ordered Cd₀.₈Zn₀.₂Se (space group I-4m2, No. 119) | LC-ωPBE | elastic tensor component C33: 82.44 GPa | elastic tensor component C44: 28.57 GPa | ν (Hill average): 0.354 | isotropic aggregate VP: 3.986 km s⁻¹ | polycrystalline shear wave velocity: 1.892 km s⁻¹ | Debye temperature from elastic constants: 212.8 K
Sn₃SSe₅ (space group P3m1, No. 156) | rVV10 | elastic tensor component C33: 32.56 GPa | elastic tensor component C44: 9.11 GPa | ν (Hill average): 0.288
Ba₂ZrGeO₆ (space group P4/mmm, No. 123) | PBEsol | elastic tensor component C33: 312.1 GPa | elastic tensor component C44: 106.2 GPa | ν (Hill average): 0.233 | isotropic aggregate VP: 6.766 km s⁻¹ | polycrystalline shear wave velocity: 3.990 km s⁻¹ | Debye temperature from elastic constants: 555.2 K
Hf₂Mo₂CN₃ (space group P4/mmm, No. 123) | PBEsol | elastic tensor component C33: 606.7 GPa | elastic tensor component C44: 107.6 GPa | ν (Hill average): 0.285 | isotropic aggregate VP: 6.683 km s⁻¹ | polycrystalline shear wave velocity: 3.663 km s⁻¹ | Debye temperature from elastic constants: 551.0 K
Ca2Pt3Ag (space group R-3m) | PBEsol | elastic tensor component C33: 205.6 GPa | elastic tensor component C44: 43.81 GPa | ħω_p (directional average): 4.292 eV | ωp (basal plane): 4.437 eV | Drude ħω_p (c-axis component): 3.986 eV | product of resistivity and electron mean free path, averaged over directions: 14.52 10⁻¹⁶ Ω m²
ordered Ba₀.₅Sr₀.₅NiSi (space group P4mm, No. 99) | r2SCAN | elastic tensor component C33: 31.65 GPa | elastic tensor component C44: 9.78 GPa | ν (Hill average): 0.238 | isotropic aggregate VP: 3.425 km s⁻¹ | polycrystalline shear wave velocity: 2.009 km s⁻¹ | Debye temperature from elastic constants: 225.5 K
ordered Sr₀.₅Ca₀.₅F (space group R-3m, No. 166) | PBEsol | elastic tensor component C33: 77.52 GPa | elastic tensor component C44: 22.78 GPa | ν (Hill average): 0.297 | isotropic aggregate VP: 4.914 km s⁻¹ | polycrystalline shear wave velocity: 2.641 km s⁻¹ | Debye temperature from elastic constants: 311.0 K
Mo4V2C3 (space group P31m) | PBEsol | elastic tensor component C33: 478.6 GPa | elastic tensor component C44: 129.4 GPa | ν (Hill average): 0.259 | isotropic aggregate VP: 7.628 km s⁻¹ | polycrystalline shear wave velocity: 4.352 km s⁻¹ | Debye temperature from elastic constants: 633.9 K
RbLiSnCl₆ (rubidium lithium tin chloride) (space group P312, No. 149) | PBEsol | elastic tensor component C33: 17.56 GPa | elastic tensor component C44: 6.68 GPa | ν (Hill average): 0.306 | isotropic aggregate VP: 2.899 km s⁻¹ | polycrystalline shear wave velocity: 1.534 km s⁻¹ | Debye temperature from elastic constants: 165.1 K
TiTa2Ru3 (space group P4/mmm) | PBEsol | elastic tensor component C33: 348.9 GPa | elastic tensor component C44: 90.29 GPa | ν (Hill average): 0.344 | isotropic aggregate VP: 5.377 km s⁻¹ | polycrystalline shear wave velocity: 2.623 km s⁻¹ | Debye temperature from elastic constants: 355.6 K
schiavinatoite (BNbO₄) | r2SCAN | elastic tensor component C33: 634.8 GPa | elastic tensor component C44: 159.2 GPa | ν (Hill average): 0.262 | isotropic aggregate VP: 9.693 km s⁻¹ | polycrystalline shear wave velocity: 5.508 km s⁻¹ | Debye temperature from elastic constants: 880.2 K
Mg₂BiSbO₆ (space group R-3, No. 148) | PBEsol | elastic tensor component C33: 202.0 GPa | elastic tensor component C44: 60.84 GPa | ν (Hill average): 0.272 | isotropic aggregate VP: 6.073 km s⁻¹ | polycrystalline shear wave velocity: 3.401 km s⁻¹ | Debye temperature from elastic constants: 476.7 K
CaRu2Al3 (space group P4/mmm) | HSE06 | elastic tensor component C33: 153.0 GPa | elastic tensor component C44: 79.39 GPa | ν (Hill average): 0.208 | isotropic aggregate VP: 6.379 km s⁻¹ | polycrystalline shear wave velocity: 3.875 km s⁻¹ | Debye temperature from elastic constants: 502.3 K
ordered Sn₀.₅Si₃Ge₂.₅C (space group R3m, No. 160) | PBEsol | elastic tensor component C33: 214.7 GPa | elastic tensor component C44: 52.79 GPa | ν (Hill average): 0.241 | Vickers hardness HV from an empirical formula: 8.630 GPa | isotropic aggregate VP: 6.270 km s⁻¹ | polycrystalline shear wave velocity: 3.665 km s⁻¹
AgZnPO4 (space group I-4) | PBEsol | elastic tensor component C33: 90.30 GPa | elastic tensor component C44: 21.51 GPa | ν (Hill average): 0.399 | isotropic aggregate VP: 4.809 km s⁻¹ | polycrystalline shear wave velocity: 1.968 km s⁻¹ | Debye temperature from elastic constants: 275.1 K
Ba4Zn (space group I4/mmm) | r2SCAN | elastic tensor component C33: 18.53 GPa | elastic tensor component C44: 6.15 GPa | ν (Hill average): 0.247 | isotropic aggregate VP: 2.275 km s⁻¹ | polycrystalline shear wave velocity: 1.319 km s⁻¹ | Debye temperature from elastic constants: 116.3 K